First-principles data

substrate-free Hf0.5Zr0.5O2 film 5 cation layers thick, cut parallel to the (111) plane of the monoclinic P21/c crystal, Hf and Zr alternating plane by plane, 2 surface O swapped one-for-one for NH on each side of a cell of area 49 Å² by LDA on r²SCAN+rVV10 geometries (remark: not checked against measurements; sensitive to the arrangement of H) → magnitude of the vacuum potential step across the slab 0.02 eV
substrate-free ZrO2 film 6 cation layers thick, cut parallel to the (001) plane of the monoclinic P21/c crystal, each surface carrying 4 added H2O per 27 Å² by LDA on r²SCAN+rVV10 geometries (remark: not checked against measurements; some molecules are loosely bound and turn easily; sensitive to the arrangement of H) → magnitude of the vacuum potential step across the slab 0.01 eV
unsupported (010) nanosheet comprising 6 cationic layers of orthorhombic Pca21-HfO2, top and bottom surfaces each with 1 adsorbed NH3 per 26 Å² cell, polar direction c by LDA on r²SCAN+rVV10 geometries (remark: not checked against measurements; sensitive to the arrangement of H) → magnitude of the vacuum potential step across the slab 0.01 eV
6-cation-layer brookite TiO2(100) slab in vacuum, indexing cell 9.2 Å × 5.4 Å × 5.1 Å, HF uptake of 1 per 28 Å² per side by LDA on r²SCAN+rVV10 geometries (remark: not checked against measurements; sensitive to the arrangement of H) → magnitude of the vacuum potential step across the slab 0.00 eV